{"compound": "K2PtC2", "space_group": "P-3m1", "system": "electrons", "method": "r2SCAN + spin-orbit coupling", "remark": "The undoped crystal's own electrons and holes change the coefficient by 10 μV/K or more up to 10¹⁸ per cm³ at 600 K and up to 10¹⁹ at 900 K, and the second set's often at heavier doping and lower temperature too. Those values hang on the gap, and on giving electrons and holes the same relaxation time. r2SCAN usually makes a gap too narrow. HSE06 gives these bands a gap of 1.32 eV", "thermopower at room temperature for a doping level of 1e+18 cm⁻³ [μV/K]": -471, "thermopower at room temperature for a doping level of 1e+19 cm⁻³ [μV/K]": -277, "thermopower at room temperature for a doping level of 1e+20 cm⁻³ [μV/K]": -110, "thermopower at room temperature for a doping level of 1e+21 cm⁻³ [μV/K]": -31}
{"compound": "In2ZnSe3S", "space_group": "P1", "method": "r²SCAN", "remark": "signs depend on the cell's orientation", "second-harmonic generation coefficient d14 [pm/V]": 33.3, "second-harmonic generation coefficient d13 [pm/V]": -2.59, "second-harmonic generation coefficient d32 [pm/V]": -2.59, "second-harmonic generation coefficient d12 [pm/V]": 2.23, "second-harmonic generation coefficient d23 [pm/V]": 1.51, "second-harmonic generation coefficient d31 [pm/V]": -1.50}
{"compound": "ScYLa2S6", "space_group": "P21/c", "system": "calculated at 300 K", "method": "r²SCAN", "intragrain lattice thermal conductivity along a for a grain size of 100 nm [W/m·K]": 1.2, "phonon thermal conductivity in the b direction inside one 100 nm grain [W/m·K]": 1.3, "intragrain lattice thermal conductivity along c for a grain size of 100 nm [W/m·K]": 1.2}
{"compound": "Zn3CdS4", "space_group": "P-43m", "system": "mobile electrons", "method": "r2SCAN + spin-orbit coupling", "(S²σ/τ)_max at room temperature [×10¹⁰ W/(m K² s)]": 1.7, "(S²σ/τ)_max at T = 600 K [×10¹⁰ W/(m K² s)]": 4.8, "(S²σ/τ)_max at T = 900 K [×10¹⁰ W/(m K² s)]": 8.6}